First-principles data

Q: What does r2SCAN ΔSCF on r2SCAN+rVV10 geometries give for a C atom (in C9H23HfN3; bonded to 3 H and N; one of 3 alike) of the adsorbed product of the step O-Hf(NEtMe)3* + O → O-Hf(NEtMe)2(NMeCHMe)* + OH (earlier: Hf(NEtMe)4 binds at O-H and loses NEtMe as HNEtMe) on OH-terminated m-HfO₂(1̄11) (terminal OH: 2.3 nm⁻², bridging OH: 2.3 nm⁻²) (θ = 0.76 nm⁻²) (remark: its lab check passed, but had no case like this; the product may have lower forms)?
A: The C 1s core ionization energy (relative to the vacuum level of the surface with no adsorbate, calibrated using one experimental peak) is 290.22 eV.

Q: What does harmonic transition-state theory on r2SCAN+rVV10//rev-vdW-DF2 give for the reaction C2H5* + O* → CH3CH* + OH* on Rh(100) (remark: the same calculation in rev-vdW-DF2 missed its lab check on barriers)?
A: The 200 °C forward rate constant per site at unit coverages, log10(k/s⁻¹) is 3.5, the 300 °C forward rate constant per site at unit coverages, log10(k/s⁻¹) is 5.0, the 400 °C forward rate constant per site at unit coverages, log10(k/s⁻¹) is 6.1 and the 300 °C reverse rate constant per site at unit coverages, log10(k/s⁻¹) is 1.8.

Task: estimate the optB88-vdW//rev-vdW-DF2 result for the reaction CoCp(CO)2* → CoCp(CO)* + CO* on Si-terminated CoSi2(111) precovered with 6.1 Co per nm² (1.49 nm² cell) (remark: the same calculation in rev-vdW-DF2 missed its lab check on clean surfaces' barriers).
Answer: transition-state energy relative to the gas-phase reactant -2.87 eV and transition-state destabilisation relative to the clean surface, both energies referenced to the gas (positive = less stable) -2.43 eV

Q: What does DFT-HSE06 give for a complex of O substituting for N and Sc substituting for Al (O_{N}–Sc_{Al}) in 2H-aluminum nitride (charge 0, spin 1/2, about C1 symmetry, nucleus: Al with 4 N at 1.87 to 1.90 Å, 5.31 Å from the atom with the most spin) (remark: the isotropic part lacks core polarization)?
A: The isotropic hyperfine parameter a for ²⁷Al is 27.9 MHz and the ²⁷Al anisotropic hyperfine constant b (A∥ = a + 2b) is 1.61 MHz.

Q: What does HSE06 on r2SCAN geometries give for an O atom (bonded to 4 In; 3.47 Å from the defect) at two interstitial H from a split H2 (charge 0; as one H on metal and a hydroxyl; the metals nearest to either H are In at 1.7 Å, Zn at 2.5 Å, Ga at 2.6 Å, In at 2.6 Å and Ga at 3.0 Å) in amorphous In-Ga-Zn oxide (In:Ga:Zn = 2:1:1) (remark: such values missed their lab check; a learned potential made the glass; the structure isn't a minimum in HSE06; the sign means little, as η is near 1)?
A: The C_Q (e²qQ/h) of ¹⁷O is 2.71 MHz.

Task: estimate the DFT-r2SCAN result for an In atom (bonded to 5 O; 2.68 Å from the defect) at interstitial H (charge +1; as a hydroxyl; nearest metals In at 2.6 Å, In at 2.7 Å, In at 2.7 Å, In at 2.8 Å and In at 2.8 Å) in amorphous In-Zn oxide (In:Zn = 5:1) (remark: such values missed their lab check, which had only other elements; a learned potential made the glass).
Answer: ¹¹⁵In NMR quadrupolar coupling parameter C_Q 166 MHz and electric field gradient asymmetry parameter 0.41

Task: estimate the rev-vdW-DF2 result for the CCHCHCHCCHCHC/Pt(111) adsorption system.
Answer: d_min(C–Pt), adsorbate C to surface Pt 1.95 Å and longest C–C bond in the adsorbed species 1.48 Å

Task: estimate the rev-vdW-DF2 result for Zr substituting for one Si atom at a depth of 2.1 Å in Sc-terminated ScSi(010) (axes c < a < b, Zr relaxes off the site) (remark: this method missed its lab check on pure metals; a host atom moved far off its site).
Answer: E_f(Zr_Si) with respect to solid Zr and Si 3.02 eV

Q: What does r2SCAN+rVV10 give for a single Co atom adsorbed at the B step edge (triangular microfacet) of Mg(0001) (remark: this method missed its lab check on barriers; the search for paths was incomplete; the adatom is metastable, as it's lower once it enters or rearranges the surface; a saddle lies slightly off the traced path)?
A: The migration barrier on the upper terrace, by hopping is 0.010 eV, the activation energy for adatom hopping along the foot of the step is 0.258 eV, the step-descent barrier by hopping, from the upper step edge is 0.404 eV, the ES barrier for descent by hopping, E_saddle(step) − E_saddle(terrace) is 0.394 eV, the exchange barrier for interlayer transport down the step, measured from the upper-edge site is 0.019 eV and the step-edge (Ehrlich–Schwoebel) barrier for interlayer exchange, descent saddle minus terrace saddle is 0.009 eV.

Task: estimate the DD-PBE0 on HSE06 geometries result for interstitial Ir in α-quartz SiO2 (P3221) (charge 0, spin 1/2, about C1 symmetry, nucleus: O with 2 Si at 1.61 to 1.63 Å, 2.71 Å from the atom with the most spin).
Answer: isotropic part of the ¹⁷O hyperfine tensor -43.9 MHz, anisotropic part b of the ¹⁷O hyperfine interaction (A∥ = a_iso + 2b) -5.02 MHz, electric quadrupole interaction constant eQV_zz/h of O-17 -5.41 MHz and net spin within the atom's Voronoi cell 0.046 electrons

Q: What does LAK ΔSCF on r2SCAN geometries give for a Ga atom (with a share of the trapped electrons; neighbours O at 1.85, 1.86 and 1.94 Å; nearest metal Ga at 2.31 Å; 1.98 Å from the defect) at an O vacancy holding one H (charge -1; as H on metal; the missing O was bonded to 2 Ga and 1 Zn; nearest metals Ga at 1.4 Å, Ga at 2.0 Å, Zn at 2.0 Å, Ga at 3.3 Å and Ga at 3.5 Å) in amorphous oxide of Ga and Zn in the atomic ratio 1:1 (remark: not checked against measurements; a learned potential made the glass; metals trap two of the electrons; includes a lasting rearrangement of the glass; without the cell's charged background, about 0.2 eV higher per unit of positive charge)?
A: The XPS chemical shift ΔE_b of the Ga 2p level relative to its mean in the defect-free film is -0.65 eV.

Q: What does harmonic transition-state theory on r2SCAN+rVV10//rev-vdW-DF2 give for CoH(PF₃)₄_ads + H_ads → Co(PF₃)₄_ads + H₂_ads on mixed Co/Si-terminated CoSi(100) pre-covered with 10.2 H per nm² (periodic surface cell of 1.56 square nanometres) (remark: the same calculation in rev-vdW-DF2 missed its lab check on clean surfaces' barriers; the slab's lower magnetic state isn't used; may be too fast, as any rise to the separated fragments isn't counted)?
A: The 200 °C forward rate constant per site at unit coverages, log10(k/s⁻¹) is 5.8, the 300 °C forward rate constant per site at unit coverages, log10(k/s⁻¹) is 7.0 and the 400 °C forward rate constant per site at unit coverages, log10(k/s⁻¹) is 7.8.

Q: What does PBEsol + Kubo-Greenwood give for amorphous-phase Ru₅₀W₅₀ (melt-and-quench structure, atoms held fixed) (remark: the same calculation in r2SCAN missed its lab check on glasses; a learned potential made the glass)?
A: The electrical resistivity in the T → 0 limit is 115 micro-ohm cm.

Q: What does harmonic transition-state theory on RPBE//rev-vdW-DF2 give for the elementary step SiH₂Cl₂(ads) → SiH₂Cl(ads) + Cl(ads) on CsCl-structured RuSi(110) terminated by both Ru and Si, at Ru precoverage of 16.5 nm⁻² (periodic surface cell of 0.97 square nanometres) (remark: the program warned about an electronic state; an adsorbed state may be short-lived; it may split as it lands; the surface itself rearranges; a lower path, on which other bonds change too, may exist; the path may rise further; only an estimate, as no saddle converged; the reactant is unbound in this method, so this means little)?
A: The log10 of the forward rate constant in s⁻¹ at 200 °C is 13.0, the log10 of the forward rate constant in s⁻¹ at 300 °C is 13.1 and the log10 of the forward rate constant in s⁻¹ at 400 °C is 13.1.

Q: What does DFT-r2SCAN give for Sc at the coincidence interface of Mo(110) with TiN(001) (substituting on the most open Mo site, one solute atom per 0.84 nm², matched at 12:10 surface cells, rotated by 26.2°, TiN strained by -1.9% and -4.1%) (remark: not checked against measurements; an idealized interface, with no sites tried inside the TiN)?
A: The energy change on moving the solute from a substitutional site in bulk Mo to the segregation site is -0.69 eV.

Q: What does r2SCAN+rVV10 give for the reaction Cl* + H* → HCl(g) (recombinative desorption) at two bonded surface atoms (In-Cl and Sb-H) on otherwise uncovered (110) surface of InSb (1.80 nm² simulation cell)?
A: The Bader atomic charge Q(Sb) of the reacting atom in the transition-state structure is -0.34 e, the Bader atomic charge Q(In) of the reacting atom in the transition-state structure is 0.70 e, the Bader atomic charge Q(H) of the reacting atom in the transition-state structure is 0.03 e and the Bader atomic charge Q(Cl) of the reacting atom in the transition-state structure is -0.55 e.

Task: estimate the r2SCAN+rVV10 result for the reaction Si-O + H2S → Si-SH + H-O of one molecule with one Si-O bond in BPSG (Si₂₈B₆P₄O₇₅ model, Si:B:P = 14:3:2) (one 1.62 Å bond screened for a low transition-state energy, first shell of attacked Si: 4 O, of leaving O: 2 Si at 144° from the bond, before the molecule is introduced) (remark: the glass is a bond-switching model).
Answer: atoms-in-molecules (AIM) charge on the Si undergoing attack 3.27 e and partial charge (Bader) on the leaving O -1.63 e

Task: estimate the DFT-r2SCAN result for an O vacancy near the interface of amorphous SiO2 on β-Ga2O3(-201) (3.0 Å into the amorphous SiO2 from interface 1, at a site bonded to 2 Si, Fermi level at the VBM of β-Ga2O3, against O2 molecules) (remark: one site in one model; not converged with the cell's size; not checked against measurements).
Answer: E_f (q = +2) 1.43 eV

Q: What does PBEsol on r2SCAN geometries give for Mo migration by the vacancy mechanism in NbAl3 (I4/mmm) (starting from Mo on Al's site and a vacancy of Al, whose lowest pair has Mo moved to Nb's site) (remark: the same calculation in r2SCAN missed its lab check; an upper bound)?
A: The diffusion activation energy at constant vacancy concentration is 0.64 eV.

Q: What does transition-state theory on r2SCAN+rVV10 give for an isolated V adatom on the 4H SiC(0001) surface in which each top Si atom carries a single H (remark: this method missed its lab check on barriers)?
A: The k_hop per path along the easiest direction (T = 25 °C) is 2.2e+10 s⁻¹, the k_hop per path along the easiest direction (T = 100 °C) is 6.9e+10 s⁻¹ and the k_hop per path along the easiest direction (T = 250 °C) is 2.5e+11 s⁻¹.

Task: estimate the r2SCAN with HSE06 band edges result for Rh substituting for Cd (Rh_{Cd}) in zinc-blende cadmium sulfide (F4̄3m).
Answer: zero-phonon line for electron capture in charge state +1 1.39 eV, Franck–Condon shift for electron capture at charge +1 0.35 eV, average phonon energy for electron capture in charge state +1 33 meV, lower limit of the Huang-Rhys parameter for electron capture at q = +1 10.6, classical electron capture barrier for charge state +1 0.76 eV and full width at half maximum of the emission band at 300 K for electron capture at charge +1 0.34 eV

Task: estimate the rev-vdW-DF2 result for an ordered monolayer of the carboxylic acid C19H38O2 (R-COOH → RCOO* + ½ H2, R = octadecyl) on Pd(111) (clean surface) (5.09 × 10¹⁴ molecules/cm², 1 per cell) (remark: not checked against measurements; r2SCAN+rVV10's magnetism here may be an artefact).
Answer: ΔE_rxn per molecule (vs uncoated surface + gas, negative if favourable) -1.63 eV, energy change per unit area on reaction of the gas with the uncoated surface (negative if energy is released) -8.3 eV/nm² and substrate workfunction (WF) before SAM deposition 5.60 eV

Q: What does DFT-r2SCAN give for an In atom (bonded to 4 O; to 5 O without the defect; 2.35 Å from the defect) at an O vacancy (charge 0; the missing O was bonded to 3 In and 1 Zn; nearest metals Zn at 1.6 Å, In at 2.1 Å, In at 2.3 Å, In at 2.8 Å and In at 2.9 Å) in amorphous In-Ga-Zn oxide (In:Ga:Zn = 5:1:6) (remark: such values missed their lab check, which had only other elements; a learned potential made the glass)?
A: The ¹¹⁵In NMR quadrupolar coupling parameter C_Q is 263 MHz and the electric field gradient asymmetry parameter is 0.28.

Q: What does DFT-HSE06 give for Li on Zn's site next to interstitial F in InGaZnO4 (P2/m) (Ga and Zn ordered in rows, charge +1, spin 3/2, about C1 symmetry, nucleus: O with 2 Ga at 1.85 to 2.10 Å, 3.9 Å from the atom with the most spin)?
A: The ¹⁷O principal hyperfine coupling constant (smallest in magnitude) is 15.9 MHz, the ¹⁷O A-tensor eigenvalue of intermediate magnitude is 16.3 MHz, the principal component of A(¹⁷O) with the largest absolute value is -81.3 MHz and the A_iso^core(¹⁷O) is 28.2 MHz.